Y5Ir2Ge (I4/mcm)
functional: r2SCAN
Bader volume averaged over Y sites: 17.8 Å³
Bader volume averaged over Ir sites: 32.7 Å³
Bader volume averaged over Ge sites: 38.2 Å³

In$_{3}$CuSc$_{12}$ (P4/mmm, tetragonal)
functional: r2SCAN
Bader volume averaged over Sc sites: 16.7 Å³
Bader volume averaged over Cu sites: 33.0 Å³
Bader volume averaged over In sites: 40.2 Å³

In$_{2}$AuZr (P4/mmm, tetragonal)
functional: r2SCAN
Bader volume averaged over Zr sites: 15.9 Å³
Bader volume averaged over Au sites: 24.7 Å³
Bader volume averaged over In sites: 20.9 Å³

ZnCe$_{6}$Si$_{2}$S$_{14}$ (P3, trigonal)
functional: r2SCAN
Bader volume averaged over Ce sites: 19.9 Å³
Bader volume averaged over Zn sites: 11.4 Å³
Bader volume averaged over Si sites: 5.4 Å³
Bader volume averaged over S sites: 27.3 Å³

BeRb$_{2}$GeSe$_{4}$ (Fddd, orthorhombic)
functional: r²SCAN+rVV10
Bader volume averaged over Rb sites: 29.8 Å³
Bader volume averaged over Be sites: 2.4 Å³
Bader volume averaged over Ge sites: 15.0 Å³
Bader volume averaged over Se sites: 40.0 Å³

AlRuNiSc (F-43m, cubic)
functional: r2SCAN
Bader volume averaged over Sc sites: 9.4 Å³
Bader volume averaged over Ni sites: 16.3 Å³
Bader volume averaged over Ru sites: 23.1 Å³
Bader volume averaged over Al sites: 7.7 Å³

TcCl3 (R-3m)
functional: r²SCAN+rVV10
Bader volume averaged over Tc sites: 12.6 Å³
Bader volume averaged over Cl sites: 27.4 Å³

Zn$_{3}$Pt$_{2}$Ge$_{2}$ (P6$_{3}$/mmc, hexagonal)
functional: r2SCAN
Bader volume averaged over Pt sites: 21.5 Å³
Bader volume averaged over Zn sites: 12.6 Å³
Bader volume averaged over Ge sites: 17.5 Å³

SnFeV$_{6}$ (Pm-3, cubic)
functional: r2SCAN
Bader volume averaged over V sites: 12.3 Å³
Bader volume averaged over Fe sites: 16.2 Å³
Bader volume averaged over Sn sites: 21.2 Å³

NiYNaH$_{6}$ (F-43m, cubic)
functional: r2SCAN
Bader volume averaged over Na sites: 7.8 Å³
Bader volume averaged over Y sites: 14.6 Å³
Bader volume averaged over Ni sites: 11.0 Å³
Bader volume averaged over H sites: 7.6 Å³

Ga$_{4}$Cu (Cmmm, orthorhombic)
functional: r2SCAN
Bader volume averaged over Cu sites: 13.7 Å³
Bader volume averaged over Ga sites: 17.9 Å³

Li5AsS4Br2 (Amm2)
functional: r2SCAN
Bader volume averaged over Li sites: 3.9 Å³
Bader volume averaged over As sites: 14.3 Å³
Bader volume averaged over S sites: 33.7 Å³
Bader volume averaged over Br sites: 38.6 Å³

Zn$_{9}$ZrHf$_{2}$ (R-3m, rhombohedral)
functional: r2SCAN
Bader volume averaged over Hf sites: 16.4 Å³
Bader volume averaged over Zr sites: 17.2 Å³
Bader volume averaged over Zn sites: 15.3 Å³

CuSmSrS$_{3}$ (Pnma, orthorhombic)
functional: r2SCAN
Bader volume averaged over Sr sites: 18.8 Å³
Bader volume averaged over Sm sites: 17.3 Å³
Bader volume averaged over Cu sites: 13.5 Å³
Bader volume averaged over S sites: 28.6 Å³

Pt$_{7}$Pd$_{6}$Y$_{4}$ (Im-3m, cubic)
functional: r2SCAN
Bader volume averaged over Y sites: 13.9 Å³
Bader volume averaged over Pd sites: 18.1 Å³
Bader volume averaged over Pt sites: 20.0 Å³

CdPdTi (P4/nmm, tetragonal)
functional: r2SCAN
Bader volume averaged over Ti sites: 12.3 Å³
Bader volume averaged over Pd sites: 20.0 Å³
Bader volume averaged over Cd sites: 19.2 Å³